Calculated properties

[MS-B86bl] IrCu (space group C2/m) (remark: doubtful: it includes the strain energy of another functional's geometry): E_f = 0.18 eV per atom
[r²SCAN] SrCa₃Pt₈ (space group Cm): unit-cell edge length a = 9.425 angstrom, lattice parameter b = 5.440 angstrom, c = 9.428 angstrom
[r²SCAN] (100) Ba₂MgS₂I₂ surface (space group I4/mmm), 9.9 Å film: conduction band minimum below the vacuum level = 2.16 eV
[GGA-PBEsol] Sc₄AsBi₃ (space group Cmmm), neutral Bi-site vacancy (V_Bi) (site 2 of 2), 32-atom cell, from the pure elements: formation enthalpy = 2.52 eV
[GGA-PBEsol] ZrNiAl (space group P-62m), Hf substituting for Zr, 1 in 9: ΔE_sub = 0.02 eV
[r²SCAN] (100) Mg₃Ag₃Zn₂ surface (space group Immm), 8.3 Å film: specific surface energy = 1.05 J/m2
[r²SCAN] FePtPdCu (space group I-4m2), Ag-for-Pd substitution (Ag_Pd), 1 in 8: average DOS within approximately ±0.4 eV of the Fermi level = 0.417 states/eV per atom, spin polarization P close to the Fermi level = -42.35 %, total spin magnetic moment of the cell = 31.56 Bohr magnetons, largest atomic spin magnetic moment = 3.462 Bohr magnetons
[r²SCAN] In₂AlGa₅As₆Sb₂ (space group P3m1), middle pair: calculated energy of the lowest unoccupied state relative to the highest occupied state = 0.000 eV